crystal, case, theory, remark, total EI cross section (70 eV) [Å²], total EI cross section (100 eV) [Å²], total EI cross section (200 eV) [Å²], total EI cross section (500 eV) [Å²], total EI cross section (1000 eV) [Å²]
gaseous GaMeF, name: fluoro(methyl)gallium, binary-encounter-Bethe (BEB) theory on G0W0 levels//ωB97X-D3(BJ), not checked against measurements, 7.41, 7.46, 6.38, 4.11, 2.63
gaseous Hf(OMe)3(OSiMe3), name: trimethoxo(trimethylsiloxo)hafnium, binary-encounter-Bethe (BEB) theory on Hartree-Fock orbitals with an ωB97M-V threshold, not checked against measurements, 29.4, 29.1, 23.8, 14.2, 8.69
gaseous MoI5, name: molybdenum pentaiodide, binary-encounter-Bethe (BEB) theory on G0W0 levels//ωB97X-D3(BJ), not checked against measurements, 33.7, 30.7, 22.2, 12.2, 7.16
gaseous PH(OMe), name: hydrido(methoxo)phosphorus, binary-encounter-Bethe (BEB) theory on G0W0 levels//ωB97X-D3(BJ), not checked against measurements, 8.70, 8.44, 6.67, 3.90, 2.36